PET-OMat-S (machine-learned potential) predicts that NiSnAs2 (R3m) has an elastic constant C44 of 11.54 GPa, a Poisson's ratio (Hill average) of 0.395, a longitudinal speed of sound in a polycrystal of 3.838 km/s, a transverse speed of sound in a polycrystal of 1.599 km/s and an elastic Debye temperature of 188.3 K.
DFT (PBE) predicts that the CeCu₂Ge₂ (100) surface (I4/mmm, tetragonal) (film thickness 4.2 Å) has a density of states within about 0.2 eV of the Fermi level of 1.517 states/eV per atom, a spin polarisation near the Fermi level of 75.76 % and a largest spin moment on one atom of 0.868 μB.
RPBE gives a (11-20)-oriented surface of GaAlB$_2$N$_4$ (No. 156) (7.2 Å thin film) an electron affinity of 2.80 eV.
PET-OMAD-S (machine-learned potential) gives NbWO4 (I-4m2) a volume of 11.2 Å³ per atom.